Calculated properties

Si(111), with one OH on each top Si atom, Mo atom (in Cl2MoO2; bonded to 2 O and 2 Cl, and to 2 O of the surface) of reacted MoO2Cl2 (split into Cl2MoO (on O) and O (on Si)), coverage 0.87 per nm²
functional: r²SCAN+rVV10
remark: an idealized termination; other products may be lower
height above the topmost non-hydrogen atom of the adsorbate-free surface: 0.8 Å

amorphous Ga-Zn-O with Ga:Zn = 1:2, O atom (bonded to 4 Zn; 2.90 Å from the defect) at an O vacancy holding one H (charge +1; as H on metal; the missing O was bonded to 1 Ga and 3 Zn; nearest metals Ga at 1.8 Å, Zn at 2.3 Å, Zn at 2.4 Å, Zn at 2.5 Å and Zn at 3.6 Å)
functional: LAK on r²SCAN geometries
remark: such values missed their lab check; a learned potential made the glass
oxygen-17 quadrupolar coupling C_Q: -1.42 MHz